At the PBE level, rhombohedral ordered In$_{0.5}$Ga$_{0.5}$As (No. 160) (lattice parameters set to InGaSb$_{2}$ values) shows a calculated bandgap of 0.0 eV. In experiments on unstrained In0.5Ga0.5As (alloy, F-43m), the band gap is 0.81 eV.

At the HSE06 level, cubic lanthanum titanium oxide La$_{2}$Ti$_{2}$O$_{7}$ (No. 227) (lattice parameters set to La$_{2}$Zr$_{2}$O$_{7}$ values) shows a calculated bandgap of 4.0 eV. In experiments on unstrained La2Ti2O7 (monoclinic perovskite, P21), the band gap is 3.8 eV.

At the HSE06 level, trigonal MoWSSe$_{3}$ (No. 156) shows a calculated bandgap of 1.3 eV.

At the HSE06 level, Pb₄SSeTe₂ (P2/m) shows a calculated bandgap of 1.0 eV.

At the PBEsol level, monoclinic Sb$_{2}$RuFeO$_{6}$ (No. 12) shows a calculated bandgap of 0.0 eV.

According to HSE06@PBE, trigonal YGe$_{2}$SbTe$_{5}$ (No. 156) (at 1 GPa) has a calculated bandgap of 0.7 eV.

According to PBEsol, a freestanding sheet of Hf$_{2}$TiSe$_{3}$Te$_{3}$ (isotropic in-plane strain of +1.5%) has a calculated bandgap of 0.0 eV.

At the HSE06 level, cubic Cu$_{4}$OS (No. 215) (-1% uniaxial deformation along [111]) shows a calculated bandgap of 2.4 eV.

According to LAK, TaNbCN (Pm) (+3% uniaxial strain along [100], other dimensions held) has a calculated bandgap of 0.0 eV.

At the PBE0@PBE level, orthorhombic AlB$_{3}$N$_{4}$ (No. 44) shows a calculated bandgap of 4.6 eV.

At the HSE06 level, Ba2SbVO6 (Amm2) (on the lattice of Pb2SbVO6) shows a calculated bandgap of 3.0 eV.

According to GLLB-SC, rhombohedral potassium gold antimonide K$_{3}$Au$_{3}$Sb$_{2}$ (No. 166) (+1.5% uniaxial deformation along [0001]) has a calculated bandgap of 2.3 eV.

At the revPBE level, tetragonal scandium indium gallium nitride Sc$_{3}$InGaN$_{5}$ (No. 107) (-0.5% uniaxial deformation along [001]) shows a calculated bandgap of 0.5 eV.

At the r2SCAN level, Cu3SbSe4 (I-42m) (+3% shear strain between [110] and [001]) shows a calculated bandgap of 0.0 eV. In the lab, unstrained Cu3SbSe4 (I-42m) shows a band gap of 0.3 eV.

At the r2SCAN+D3(BJ) level, rhombohedral Cs$_{2}$FCl (No. 166) shows a calculated bandgap of 5.6 eV.

According to PBEsol, trigonal Mg$_{3}$PSb (No. 156) (at 2 GPa) has a calculated bandgap of 0.6 eV.

At the r2SCAN level, cubic lithium gold antimonide Li$_{2}$AuSb (No. 216) (lattice parameters set to Li$_{2}$AgSb values) shows a calculated bandgap of 0.0 eV.

At the r2SCAN level, tetragonal barium zirconium tin oxide Ba$_{3}$Zr$_{2}$SnO$_{9}$ (No. 123) (at 3 GPa) shows a calculated bandgap of 3.5 eV.

At the PBEsol+D3(BJ) level, alpha-Mg$_{3}$Sb$_{2}$ (remark: doubtful: the gap is so narrow that the bands may be crossed or inverted) shows a calculated bandgap of 0.1 eV. Experiment gives Mg3Sb2 (P-3m1) a band gap of 0.82 eV (hexagonal).

According to PBE0@PBE, lonsdaleite (C) (No. 194) (at 4 GPa) has a calculated bandgap of 5.0 eV. As measured, C (phase not stated) at ambient pressure has a band gap of 5.2 eV.

According to LAK, KTiOTe (Pmm2) has a calculated bandgap of 0.0 eV.

According to r2SCAN, orthorhombic ordered In$_{0.5}$Ga$_{0.5}$Te (No. 23) has a calculated bandgap of 0.3 eV.

According to LDA, a sheet of InSbTe3 (on the lattice of BiSbTe3) has a calculated bandgap of 0.0 eV.

At the HSE06@PBE level, rhombohedral indium gallium aluminum sulfide In$_{2}$GaAlS$_{6}$ (No. 146) shows a calculated bandgap of 1.9 eV.